dissociation of rearranged V(O)H3⁺ into V(O)H2 and H⁺ in the gas phase / ωB97M-V//ωB97X-D3(BJ) (remark: not checked against measurements; unsure, as CCSD(T) disagrees; spin-contaminated; lacks the spin-orbit correction) / dissociation energy at 0 K 8.41 eV
gas-phase reaction NbO(OEt)3 → NbO(OEt)2 + OEt / PBE0-D3(BJ) (remark: not checked against measurements) / bond dissociation enthalpy at 298 K 430.3 kJ/mol / reaction entropy at 298 K and 1 bar 187 J/(mol K)